Calculated properties

amorphous In-Ga-Zn oxide (In:Ga:Zn = 3:1:1), O atom (bonded to 4 In; 2.91 Å from the defect) at an O vacancy holding one H (charge +1; as H on metal; the missing O was bonded to 1 In and 3 Zn; nearest metals Zn at 2.0 Å, Zn at 2.1 Å, Zn at 2.4 Å, In at 2.5 Å and In at 3.0 Å) by HSE06 on r2SCAN geometries (remark: such values missed their lab check; a learned potential made the glass) => oxygen-17 quadrupolar coupling C_Q 3.52 MHz
a-In–Ga–Zn–O with cation ratio In:Ga:Zn = 2:2:1, O atom (bonded to 2 In, 1 Ga and 1 Zn at 1.83 to 2.47 Å), defect-free, melt-quenched sample 8 by HSE06 on r2SCAN geometries (remark: such values missed their lab check; a learned potential made the glass) => oxygen-17 quadrupolar coupling C_Q 4.27 MHz
amorphous In-Ga-Zn oxide (In:Ga:Zn = 5:1:3), O atom (bonded to 2 In and 2 Zn; 3.69 Å from the defect) at an O vacancy (charge +2; the missing O was bonded to 2 In and 1 Zn; nearest metals Zn at 2.0 Å, In at 2.4 Å, In at 2.5 Å, In at 3.4 Å and In at 3.5 Å) by HSE06 on r2SCAN geometries (remark: such values missed their lab check; a learned potential made the glass) => oxygen-17 quadrupolar coupling C_Q -4.09 MHz
amorphous InGaZnO4 quenched at 3 K/ps, O atom (bonded to 1 In, 1 Ga and 1 Zn; 2.97 Å from the defect) at an O vacancy (charge +2; the missing O was bonded to 2 In, 1 Ga and 1 Zn; nearest metals In at 2.3 Å, Zn at 2.4 Å, In at 2.4 Å, Ga at 2.7 Å and Zn at 3.2 Å) by LAK on r2SCAN geometries (remark: such values missed their lab check; a learned potential made the glass) => oxygen-17 quadrupolar coupling C_Q 4.86 MHz
amorphous In-Ga-Zn oxide (In:Ga:Zn = 10:1:1), O atom (bonded to 3 In and 1 Ga; 3.71 Å from the defect) at an O vacancy holding two H (charge 0; as two H on metals; the missing O was bonded to 3 In; nearest metals In at 1.7 Å, In at 2.3 Å, In at 2.3 Å, In at 3.1 Å and In at 3.6 Å) by DFT-r2SCAN (remark: such values missed their lab check; a learned potential made the glass) => oxygen-17 quadrupolar coupling C_Q 2.11 MHz, ηQ 0.68
a-InZnO (In:Zn = 1:5), O atom (bonded to 2 In and 2 Zn; 3.14 Å from the defect) at interstitial H (charge -1; as a hydroxyl; nearest metals Zn at 2.4 Å, Zn at 2.5 Å, In at 2.6 Å, Zn at 2.7 Å and In at 2.9 Å) by LAK on r2SCAN geometries (remark: such values missed their lab check; a learned potential made the glass; it may ionize in a larger cell; metals trap two of the electrons, and in HSE06 such forms are almost never as stable as charge +1) => oxygen-17 quadrupolar coupling C_Q -2.18 MHz
a-In–Ga–Zn–O with cation ratio In:Ga:Zn = 1:3:6, O atom (bonded to 1 In, 1 Ga and 1 Zn at 1.80 to 2.02 Å), defect-free, melt-quenched sample 3 by HSE06 on r2SCAN geometries (remark: such values missed their lab check; a learned potential made the glass) => oxygen-17 quadrupolar coupling C_Q 4.34 MHz
a-InZnO (In:Zn = 1:3), O atom (bonded to 4 Zn at 1.98 to 2.09 Å), defect-free, melt-quenched sample 1 by HSE06 on r2SCAN geometries (remark: such values missed their lab check; a learned potential made the glass; the sign means little, as η is near 1) => oxygen-17 quadrupolar coupling C_Q -1.68 MHz
a-In–Ga–Zn–O with cation ratio In:Ga:Zn = 2:1:2, O atom (bonded to 2 In and 1 Ga; 3.10 Å from the defect) at an O vacancy holding one H (charge +1; as H on metal; the missing O was bonded to 3 In and 1 Ga; nearest metals Ga at 1.8 Å, In at 2.4 Å, In at 2.5 Å, In at 2.5 Å and Ga at 3.6 Å) by LAK on r2SCAN geometries (remark: such values missed their lab check; a learned potential made the glass) => oxygen-17 quadrupolar coupling C_Q 5.37 MHz
a-In–Ga–Zn–O with cation ratio In:Ga:Zn = 2:1:1, O atom (bonded to 1 In, 1 Ga and 2 Zn at 1.88 to 2.27 Å), defect-free, melt-quenched sample 5 by r2SCAN with semicore states (remark: such values missed their lab check; a learned potential made the glass) => oxygen-17 quadrupolar coupling C_Q 1.93 MHz
a-InGaO (In:Ga = 1:1), O atom (bonded to 2 In and 2 Ga; 3.58 Å from the defect) at an O vacancy (charge 0; the missing O was bonded to 3 In and 1 Ga; nearest metals Ga at 1.7 Å, In at 2.0 Å, In at 2.5 Å, In at 2.7 Å and In at 3.2 Å) by LAK on r2SCAN geometries (remark: such values missed their lab check; a learned potential made the glass; it may ionize in a larger cell) => oxygen-17 quadrupolar coupling C_Q 1.87 MHz